Computed values

r²SCAN gives Cu2SiSe3 (Cmc21) a conduction-band effective mass of 0.13 m_e.

SCAN+rVV10 gives monoclinic RhClBr2 (C2/m) a conduction-band effective mass of 1.19 m_e.